{"compound": "Sr3AuI3", "space_group": "P2_1/m", "method": "r2SCAN+rVV10", "dNN(Sr–Au) [Å]": 3.09, "dNN(Sr–I) [Å]": 3.26}
{"compound": "Tl-2234", "space_group": "I4/mmm", "method": "DFT-r2SCAN", "dNN(Cu–O) [Å]": 1.92, "dNN(Tl–O) [Å]": 2.00, "dNN(Ca–O) [Å]": 2.46, "dNN(Ba–O) [Å]": 2.74}
{"compound": "OsI2Cl8", "space_group": "C2/m", "method": "r2SCAN+rVV10", "dNN(Os–Cl) [Å]": 2.29, "dNN(I–Cl) [Å]": 2.36}
{"compound": "Mg8PtGe2", "space_group": "C2/m", "method": "DFT-r2SCAN", "dNN(Mg–Pt) [Å]": 2.68, "dNN(Mg–Ge) [Å]": 2.73}
{"compound": "C10H12IN3O", "space_group": "P-1", "method": "r2SCAN+rVV10", "dNN(H–O) [Å]": 0.98, "dNN(H–N) [Å]": 1.03, "dNN(C–H) [Å]": 1.08, "dNN(C–N) [Å]": 1.34, "dNN(H–I) [Å]": 2.51}
{"compound": "CaY3Zr2N6", "space_group": "C2/m", "method": "DFT-r2SCAN", "dNN(Zr–N) [Å]": 2.20, "dNN(Y–N) [Å]": 2.35, "dNN(Ca–N) [Å]": 2.44}
{"compound": "Ti3Rh2IrGa3", "space_group": "P-62m", "method": "DFT-r2SCAN", "dNN(Rh–Ga) [Å]": 2.57, "dNN(Ir–Ga) [Å]": 2.58, "dNN(Ti–Rh) [Å]": 2.71}
{"compound": "La5Zn2Te", "space_group": "I4/mcm", "method": "DFT-r2SCAN", "dNN(La–Zn) [Å]": 3.11, "dNN(La–Te) [Å]": 3.23}
{"compound": "Sc4W2Sn3C3", "space_group": "C2/c", "method": "DFT-r2SCAN", "dNN(W–C) [Å]": 2.09, "dNN(Sc–C) [Å]": 2.28, "dNN(Sc–Sn) [Å]": 2.99}
{"compound": "NaScB2O5", "space_group": "P21/c", "method": "DFT-r2SCAN", "dNN(B–O) [Å]": 1.34, "dNN(Sc–O) [Å]": 2.03, "dNN(Na–O) [Å]": 2.33}
{"compound": "Ca2Au4Al3", "space_group": "Cmce", "method": "DFT-r2SCAN", "dNN(Au–Al) [Å]": 2.59, "dNN(Ca–Au) [Å]": 3.10}
{"compound": "Mg3Zn2Sn", "space_group": "P4/mmm", "method": "DFT-r2SCAN", "dNN(Mg–Zn) [Å]": 2.80, "dNN(Mg–Sn) [Å]": 3.18}